First-principles data

monoclinic PtPdNi₂SiGe₃ (#6), -2.4% axial strain in the [001] direction
functional: GGA-PBEsol
N(E) within ~0.2 eV of EF: 0.301 states/eV per atom
elastic strain energy: 3.522 meV per atom
tension-positive uniaxial stress: -3.215 GPa